Crystal, Space group, System, Method, Remark, Result
baddeleyite-type hafnium dioxide, -, In–Cu complex (In_Hf–Cu_i), PBE0, -, "E_bind ((In_Hf-Cu_i)^{+2} formed from In_Hf^{-1} + Cu_i^{+3}, positive = bound) 1.09 eV; E_bind ((In_Hf-Cu_i)^{+1} formed from In_Hf^{-1} + Cu_i^{+2}, positive = bound) 0.83 eV; E_bind ((In_Hf-Cu_i)^{0} formed from In_Hf^{-1} + Cu_i^{+1}, positive = bound) 0.45 eV"
Ti2CN, P4/mmm, "(001) surface, ending in TiN over TiC and, on the other side, ending in TiC over TiN", r2SCAN, -, average surface energy 1.58 J/m²; tensile surface stress averaged over both faces and all in-plane directions 3.4 N/m
MnFe4Si3(100) surface, "Amm2, No. 38", 2 Fe termination above Fe3Si3, r2SCAN, -, work function 4.0 eV
La2Zn2O5, "Pnma, No. 62", "O vacancy (VO), 8d: 0.21, 0.52, 0.29", r2SCAN with HSE06 band edges, further charges may be stable, charge-state transition level (+2/0) referenced to the VBM 2.09 eV; charge-state transition level (+2/0) under the CBM 1.31 eV